First-principles data

compound	system	method	remark	result
gas-phase protolysis MoHCp(CO)3 + HCOOH → Mo(HCOO)Cp(CO)3 + H2	-	ωB97X-D3(BJ)	-	ΔS_rxn at 298 K and 1 bar -50.3 J/(mol K); ΔZPE of reaction -19.0 kJ/mol
surface reaction HCOOH_ads → CHOH_ads + O_ads on Mo(321) with 5.4 × 10¹⁴ cm⁻² of preadsorbed I	periodic surface cell of 1.11 square nanometres	RPBE//rev-vdW-DF2	not checked against measurements; the layer rearranges into a higher form than its reference, and a lower one may exist	reaction energy relative to isolated adsorbed species, without coadsorbate interactions -0.82 eV
first TS for hydrolysing the Ge-O bond of the Ge(OH)3-OGe(OH)3 cluster, a model of GeO2, in acid with H3O⁺ in water	6 further explicit waters, etchant at 1 mol/L, associative path; at this point: Ge-O forms	B3LYP-D4/C-PCM	-	Ge(central)–O(leaving) bond length 1.772 Å; modulus of the imaginary frequency ωi 71 1/cm; forming Ge–O bond distance 2.549 Å; forming bond–leaving group bond angle 83 °
reactant complex of the gas-phase oxidative addition RhCp(CO) + HBr → RhHCpBr(CO)	multiplicity = 1	ωB97M-V//ωB97X-D3(BJ)	not checked against measurements	ΔH_298 with respect to the isolated reactants -74.6 kJ/mol